Computed values

Within ωB97M-V//ωB97X-D3(BJ), the reaction SeCl(NCO)(g) + e⁻ → Se(NCO)⁺(g) + Cl⁻(g) + e⁻ (remark: not checked against measurements) is found to have a thermochemical reaction threshold ΔE(0 K) of 7.93 eV.

Within r2SCAN-D4//ωB97X-D3(BJ), the dissociative (e,2e) reaction of gas-phase ZrF(OH) leading to neutral Zr(OH) and the F⁺ ion (remark: not checked against measurements; a ground state's spin is unsure) is found to have a thermochemical reaction threshold ΔE(0 K) of 24.39 eV.